DFT results

Calculations on Tl4Ge3Te8 in C2, #5 with HSE06 yield a calculated minimum direct band gap of 0.69 eV.

With DD-r2SCANH with spin-orbit coupling, we obtain for LiAlTe2 in Cc a calculated bandgap energy of 3.4 eV.